Within r2SCAN+rVV10, P63mc ZnO(10-10) on Pmc21 InGaN2(010) [wurtzite (10-10)] is found to have an ideal work of separation (W_sep) of 2.88 J/m2, a shortest film–substrate distance of 1.98 angstrom and an interface dipole (ID) of 0.155 eV.
Within r2SCAN+rVV10, C2/m AlWO4(20-1) on an I-42d ZnSiAs2(101) substrate is found to have an ideal work of separation (W_sep) of 0.565 J/m2, a shortest film–substrate distance of 2.02 angstrom and an interface dipole (ID) of 0.797 eV.
Within r2SCAN+rVV10, P4/nmm HfSiS(001) on Fm-3m Au(111), fit 2 is found to have an ideal work of separation (W_sep) of 0.863 J/m2, a shortest film–substrate distance of 2.50 angstrom and a contact potential across the interface of -0.402 eV.
Fm-3m Pt(100) on a Pm-3m PbTiO3(100) substrate was studied in r2SCAN+rVV10 (remark: this method failed a lab check: work of separation), where its ideal work of separation (W_sep) equals 1.95 J/m2.
P4/nmm SnO(001) on Pnma MoO3(100) was studied in r2SCAN+rVV10, where its ideal work of separation (W_sep) equals 0.635 J/m2, its shortest film–substrate distance equals 3.08 angstrom and its interface dipole (ID) equals -2.43 eV.
Fm-3m GeTe(100) on Cmme Pb2OClF(010) was studied in r2SCAN+rVV10, where its ideal work of separation (W_sep) equals 0.355 J/m2, its shortest film–substrate distance equals 2.77 angstrom and its interface dipole (ID) equals -0.243 eV.
Ia-3 Lu2O3(100) on a P2_1/c TaON(100) substrate was studied in r2SCAN+rVV10, where its ideal work of separation (W_sep) equals 1.78 J/m2, its shortest film–substrate distance equals 1.83 angstrom and its interface dipole (ID) equals -0.184 eV.
P63/mmc Li3P(0001) on P63/mmc YSF(0001) was studied in r2SCAN+rVV10, where its ideal work of separation (W_sep) equals 1.04 J/m2, its shortest film–substrate distance equals 1.74 angstrom and its interface dipole (ID) equals -2.22 eV.